Task: estimate the r²SCAN ΔSCF on r²SCAN+rVV10 geometries result for a surface N atom (bonded to 2 H, and to O of the adsorbate; accepting an H bond from N, donating an H bond to N; 0.4 Å above the adsorbate-free surface's top heavy atom) beside reacted atomic O (turned into H2NO (with NH2 from the slab, on Si)) on α-cristobalite SiO2(101) surface with 4.9 NH2 groups per nm² (surface coverage 0.61 nm⁻²) (remark: its lab check passed, but had no case like this; one of several forms of this termination; the surface is metastable, as it has a lower form; other products may be lower).
Answer: BE(N 1s) relative to E_vac of the surface prior to adsorption (single-line experimental calibration) 404.90 eV